DFT results

With DFT-LDA, we obtain for calcium and zirconium co-doped AlN, hexagonal BN-like polymorph with planarity enforced, 16.7% and 16.7% of cation sites respectively (clamped to the wurtzite phase's (0001) plane at 0% biaxial strain, one quasi-random Al32Ca8Zr8N48 cell) (remark: the same calculation in HSE06 missed its lab check) a calculated VBM–CBM gap (counting any defect levels) of 0.9 eV.
With HSE06 on r2SCAN+rVV10 geometries, we obtain for polar o-HfO₂ co-doped on the cation sublattice with Ba (3.12%) and Ta (6.25%) (stress-free, one quasi-random Hf29Ta2BaO64 cell, lowest unconstrained path found for polarization reversal in 32 formula units) a calculated VBM–CBM gap (at the transition state) of 5.2 eV.
Calculations on wurtzite ZnO doped with 33.3% Co on the cation sites (stress-free, one quasi-random Zn32Co16O48 cell) with HSE06 hybrid DFT (remark: this method missed its lab check; an electronic state is unsure) yield a calculated VBM–CBM gap (counting any defect levels) of 1.9 eV.
With HSE06 on r2SCAN+rVV10 geometries, we obtain for orthorhombic Hf₀.₅Zr₀.₅O₂ (Pbcn, nonpolar) doped with 6.25 cation% Al and 3.12 anion% H (stress-free, one quasi-random Hf15Zr15Al2O62H2 cell) (remark: not checked against measurements) a calculated VBM–CBM gap (counting any defect levels) of 5.8 eV.
Calculations on Mg/Ta co-substituted wurtzite GaN with cation-site fractions of 8.33% Mg and 4.17% Ta (stress-free, one quasi-random Ga42Mg4Ta2N48 cell) with HSE06 on r2SCAN+rVV10 geometries (remark: this method missed its lab check) yield a calculated VBM–CBM gap (counting any defect levels) of 3.2 eV.
With r2SCAN+rVV10, we obtain for perovskite SrHfO3 with 2 Gd for Sr and 1 Sr vacancy in 8 formula units (lowest arrangement found, stress-free, space group Pm) (remark: not checked against measurements; 4f levels left out) a calculated VBM–CBM gap of 4.8 eV.
With DFT-LDA, we obtain for rock-salt CaO with 1 Sr for Ca in 16 formula units (stress-free, space group Im-3m) (remark: not checked against measurements) a calculated VBM–CBM gap of 3.4 eV.
Calculations on a parallel bilayer of GaS in AbbA BccB stacking (at -4% biaxial strain, sites lettered from the bottom, anions in capitals) with DFT-LDA (remark: not checked against measurements) yield a calculated VBM–CBM gap of 2.2 eV.
Calculations on perovskite-phase BaZrO₃ with 2 niobium substituted for zirconium and 1 barium vacancy for every 8 formula units (lowest arrangement found, stress-free, space group R-3m) with DD-PBE0 on r2SCAN+rVV10 geometries (remark: not checked against measurements) yield a calculated VBM–CBM gap of 4.5 eV.
With HSE06 on r2SCAN+rVV10 geometries, we obtain for perovskite NaTaO3 ((111) film at 0% biaxial strain, space group P21/c) (remark: not checked against measurements; functionals give different space groups) a calculated VBM–CBM gap of 4.3 eV.
Calculations on perovskite SrHfO3 with 2 Bi for Sr and 1 Sr vacancy in 8 formula units (lowest arrangement found, stress-free, space group Pm) with HSE06 on r2SCAN+rVV10 geometries (remark: not checked against measurements) yield a calculated VBM–CBM gap of 4.9 eV.
With DFT-LDA, we obtain for perovskite SrZrO3 with 1 Zn for Sr in 8 formula units (stress-free, space group Pm) (remark: not checked against measurements) a calculated VBM–CBM gap of 3.8 eV.
Calculations on a bilayer of ZrSSe (Se-Zr-S from the bottom) on HfSe2 in AbC AcB stacking (sites lettered from the bottom, anions in capitals, strained to a common lattice) with DFT-LDA (remark: not checked against measurements; rough, as the gap is nearly or fully closed) yield a calculated VBM–CBM gap of 0.0 eV.
Calculations on gallium and lutetium co-doped AlN, hexagonal BN-like polymorph with planarity enforced, 8.33% and 8.33% of cation sites respectively (stress-free, one quasi-random Al40Ga4Lu4N48 cell) with HSE06 on r2SCAN+rVV10 geometries (remark: this method missed its lab check) yield a calculated VBM–CBM gap (counting any defect levels) of 4.0 eV.
With HSE06 on r2SCAN+rVV10 geometries, we obtain for tetragonal P42/nmc ZrO₂ with Ca and Nb substituting 6.25% and 12.5% of the cations, respectively (stress-free, one quasi-random Zr26Nb4Ca2O64 cell) (remark: not checked against measurements) a calculated VBM–CBM gap (counting any defect levels) of 4.6 eV.
With HSE06 on r2SCAN+rVV10 geometries, we obtain for polar Pca2₁ ZrO₂ containing Er on 6.25% of cation sites together with compensating O-site vacancies on 1.56% of O sites ((001) film at 0% biaxial strain, one quasi-random Zr30Er2O63 cell, uniform polarization reversal with oxygen crossing the cation planes, through Pbcm) (remark: 4f levels left out) a calculated VBM–CBM gap (at the transition state) of 4.6 eV.
With HSE06 on r2SCAN+rVV10 geometries, we obtain for polar orthorhombic (Pca21) HfO2 with Sc on 6.25% of the cation sites and compensating vacancies on 1.56% of the O sites ((111) film at +2% biaxial strain, one quasi-random Hf30Sc2O63 cell) (remark: not checked against measurements) a calculated VBM–CBM gap (counting any defect levels) of 5.1 eV.
With HSE06 on r2SCAN+rVV10 geometries, we obtain for polar orthorhombic (Pca21) HfO₂ with S on 3.12% of the anion sites (stress-free, Hf32O62S2 cell, uniform polarization reversal with oxygen crossing the cation planes, through Pbcm) a calculated VBM–CBM gap (at the transition state) of 4.2 eV.
Calculations on polar Pca2₁ HfO₂ containing La on 6.25% of cation sites together with compensating O-site vacancies on 1.56% of O sites ((111) film at -3% biaxial strain, one quasi-random Hf30La2O63 cell, uniform polarization reversal with the polar and spacer layers swapping roles) with HSE06 on r2SCAN+rVV10 geometries yield a calculated VBM–CBM gap (at the transition state) of 5.1 eV.
With GGA-PBEsol, we obtain for Ca+Sn co-substituted GaN in the zinc blende structure (cation site fractions: Ca 4.17%, Sn 4.17%) (stress-free, one quasi-random Ga44Ca2Sn2N48 cell) (remark: the same calculation in HSE06 missed its lab check) a calculated VBM–CBM gap (counting any defect levels) of 0.9 eV.
Calculations on Be+Ge co-substituted AlN in the zinc blende structure (cation site fractions: Be 16.7%, Ge 16.7%) (stress-free, one quasi-random Al32Be8Ge8N48 cell) with HSE06 on r2SCAN+rVV10 geometries (remark: this method missed its lab check) yield a calculated VBM–CBM gap (counting any defect levels) of 4.1 eV.
Calculations on antipolar o-HfO₂ (Pbca) with 3.12% of cation sites occupied by Ba and 3.12% by Mo (stress-free, one quasi-random Hf30BaMoO64 cell) with HSE06 on r2SCAN+rVV10 geometries (remark: not checked against measurements) yield a calculated VBM–CBM gap (counting any defect levels) of 2.6 eV.
With HSE06 on r2SCAN+rVV10 geometries, we obtain for polar Pca2₁ HfO₂ containing Nd on 6.25% of cation sites together with compensating O-site vacancies on 1.56% of O sites ((111) film at +2% biaxial strain, one quasi-random Hf30Nd2O63 cell, uniform polarization reversal through the tetragonal structure) (remark: the tetragonal structure is no minimum here, so the path may pass by others; 4f levels left out) a calculated VBM–CBM gap (at the transition state) of 5.0 eV.
Calculations on an α-In₂Se₃-type monolayer of AlInS₃ (S-Al-S-In-S from the bottom) (the polar form is the one with its fourfold metal below, in the reversed form with its fourfold metal above, on the polar form's lattice) with HSE06 on r2SCAN+rVV10 geometries (remark: not checked against measurements) yield a calculated VBM–CBM gap of 2.6 eV.
Calculations on B1-phase GaN with Be occupying 25% and Hf occupying 25% of cation sites (stress-free, one quasi-random Ga24Be12Hf12N48 cell) with HSE06 on r2SCAN+rVV10 geometries (remark: this method missed its lab check) yield a calculated VBM–CBM gap (counting any defect levels) of 3.2 eV.
Calculations on a bilayer of MoSiGeN4 (N-Ge-N-Mo-N-Si-N from the bottom) on MoSiGeN4 (N-Si-N-Mo-N-Ge-N from the bottom) in AbBcBbA BcCaCcB stacking (sites lettered from the bottom, anions in capitals) with r2SCAN+rVV10 (remark: not checked against measurements) yield a calculated VBM–CBM gap of 1.3 eV.
Calculations on monoclinic ZrO₂ (P21/c) alloyed with Mg and Mo at 6.25% and 6.25% of the metal sites, respectively (stress-free, one quasi-random Zr28Mg2Mo2O64 cell) with DFT-LDA (remark: not checked against measurements) yield a calculated VBM–CBM gap (counting any defect levels) of 1.9 eV.
With HSE06 on r2SCAN+rVV10 geometries, we obtain for tetragonal ZrO₂ (P42/nmc) with cation sites 6.25% occupied by La and O sites 1.56% vacant for compensation and 3.12% vacant uncompensated (stress-free, one quasi-random Zr30La2O61 cell) (remark: not checked against measurements) a calculated VBM–CBM gap (counting any defect levels) of 1.8 eV.
With HSE06 on r2SCAN+rVV10 geometries, we obtain for ferroelectric orthorhombic (Pca2_1) HfO₂ with 3.12% uncompensated oxygen vacancies (per O site) ((001) film at -2% biaxial strain, Hf32O62 cell, uniform polarization reversal with oxygen crossing the cation planes, through Pbcm) a calculated VBM–CBM gap (at the transition state) of 2.7 eV.
With HSE06 on r2SCAN+rVV10 geometries, we obtain for Pca2₁ Hf₀.₅Zr₀.₅O₂ with 6.25% Sn on the cation sites ((001) film at -2% biaxial strain, one quasi-random Hf15Zr15Sn2O64 cell, uniform polarization reversal through the tetragonal structure) a calculated VBM–CBM gap (at the transition state) of 5.7 eV.
Calculations on perovskite BaZrO3 with 1 Bi for Ba and 1 K for Ba in 8 formula units (lowest arrangement found, stress-free, space group Pm) with HSE06 on r2SCAN+rVV10 geometries (remark: not checked against measurements) yield a calculated VBM–CBM gap of 4.8 eV.
Calculations on a bilayer of H-WSeTe (Te-W-Se from the bottom) on H-WSeTe (Se-W-Te from the bottom) in AbA BcB stacking (sites lettered from the bottom, anions in capitals) with rev-vdW-DF2 with spin-orbit coupling (remark: not checked against measurements) yield a calculated VBM–CBM gap of 0.9 eV.